When Zn2SiS4 (I-4) is calculated with a fit to the RPA's screening (on r2SCAN's bands), the reciprocal screening length is 1.29 Å⁻¹.
When Cd2GeSiP4 (I-4) is calculated with a fit to the RPA's screening (on r2SCAN's bands), the reciprocal screening length is 1.24 Å⁻¹.
When SiPoO4 (I41/amd) is calculated with a fit to the RPA's screening (on r2SCAN's bands), the reciprocal screening length is 1.38 Å⁻¹.
When KDyP2O7·2H2O (P21/c) is calculated with a fit to the RPA's screening (on r2SCAN's bands), the reciprocal screening length is 1.35 Å⁻¹.
We ran a fit to the RPA's screening (on r2SCAN's bands) on La2GaAlO6 (R-3) and found that its reciprocal screening length is 1.50 Å⁻¹.
We ran a fit to the RPA's screening (on r2SCAN's bands) on α-magnesium sulfate and found that its reciprocal screening length is 1.48 Å⁻¹.
When tetraindium triselenide (In4Se3) (Pnnm) is calculated with a fit to the RPA's screening (on r2SCAN's bands), the reciprocal screening length is 1.16 Å⁻¹.
We ran a fit to the RPA's screening (on r2SCAN's bands) on Li4Sr4Ga3AlN8 (P-1) and found that its reciprocal screening length is 1.32 Å⁻¹.